Computed values

[r2SCAN+rVV10] SiPh(OMe)3 adsorbed on β-Si3N4(0001) with 6.0 NH2 and 6.0 NH per nm², coverage 0.67 per nm², intact: Bader net charge on the adsorbed molecule or its fragments = -0.01 e, vacuum level shift upon adsorption = -0.18 eV
[rev-vdW-DF2] reaction Mo(CH2CHCH2)(Cp)* → Mo(Cp)* + CH2CHCH2* on Mo(321): Mo-C bond length in the transition state (breaking bond) = 3.23 Å, modulus of the imaginary harmonic frequency of the transition structure on a rigid slab = 71 cm⁻¹, transition-state net Bader charge of the adsorbate = -1.55 e, ΔZPE‡ (forward) = -0.04 eV
[r2SCAN on r2SCAN+rVV10 geometries] a free-standing (001) film of 6 cation layers cut from monoclinic (P21/c) ZrO2, with 2 × (O replaced by NH) on each face per 27 Å² cell (remark: not checked against measurements): γ_surf (mean of both faces, relative to the crystal and free NH3 and H2O at 0 K) = 2.88 J/m², E − E_ref (ref.: bulk monoclinic P21/c with isolated NH3 and H2O at 0 K) = 804.3 meV per cation, ΔE_rxn of the bare slab with NH3, evolving H2O, per O exchanged for NH (negative if exothermic) = 1.089 eV
[PBE0-D3(BJ)] gas-phase reaction Zr(OEt)4 + NH3 → Zr(NH2)(OEt)3 + EtOH (remark: not checked against measurements; the saddle lies below the separated products; the barrier from the reactants' complex may be much higher): one-step enthalpic barrier at 298 K, measured from the isolated reactants = 30.5 kJ mol⁻¹, entropic term ΔS‡ of the one-step barrier at 298 K and 1 bar, measured from separated reactants = -160 J/(mol K)